| crystal | symmetry | method | volume per atom [Å³/atom] |
|---|---|---|---|
| BiSO3F | P21/m | N12 | 17.3 |